H2 adsorbed on TiN(111) with a complete layer of O on the next layer's N sites and H on every third O, carrying the product of O-H* + MoOF$_{4}$ → O-MoOF$_{3}$* + HF (0.93 nm² cell, gas at 10 Pa) was studied in transition-state theory on r2SCAN+rVV10 (remark: not checked against measurements), where its log10 of the equilibrium fractional coverage by the intact molecule, ignoring reactions (250 °C) equals -6.8.
RuO4 adsorbed on α-cristobalite SiO$_{2}$(101) surface with 4.9 Cl atoms per nm² (1.63 nm² cell, gas at 10 Pa) was studied in transition-state theory on r2SCAN+rVV10 (remark: not checked against measurements), where its log10 of the equilibrium fractional coverage by the intact molecule, ignoring reactions (250 °C) equals -8.1.
Tris(methylcyclopentadienyl)yttrium adsorbed on a full inhibitor layer of aniline (bound by aniline → C6H6N* + ½ H2; 2.7 per nm²) on W(110) (clean surface) (1.48 nm² cell, gas at 10 Pa) was studied in transition-state theory on r2SCAN+rVV10 (remark: not checked against measurements; with estimated vibrations), where its log10 of the equilibrium fractional coverage by the intact molecule, ignoring reactions (250 °C) equals -4.7.
Within ωB97M-V//r2SCAN+rVV10, the reaction O-H* + Mo(NtBu)2(NMe2)2 → O-Mo(NtBu)(NHtBu)(NMe2)2* (Mo(NtBu)2(NMe2)2 = bis(tert-butylimido)bis(dimethylamido)molybdenum) on amorphous HfO$_{2}$ surface with an OH density of 6.7 nm⁻² (2.39 nm² cell) (remark: r2SCAN+rVV10 missed its lab check on barriers; one patch of a glass that a learned potential made) is found to have an activation barrier (from the adsorbed state) of 0.70 eV and a transition-state energy (relative to the separated reactants) of -1.16 eV.